Computed values

r2SCAN meta-GGA predicts that Y2PtGe (P21/m) has a 46 component of the elastic stiffness tensor in Voigt notation of 0.4 GPa.
r2SCAN meta-GGA gives Fe2Pd8Ge (C2/m) a saturation magnetic polarisation J_s of 0.61 T and a Fermi-level spin polarization of -42 %.
r²SCAN+rVV10 predicts that Ni2VTe3 (P21/m) has a magnetic moment per atom of 0.00 Bohr magnetons per atom.
r²SCAN+U gives NiF2 (Pbcn) an effective mass of electrons of 4.80 m_e.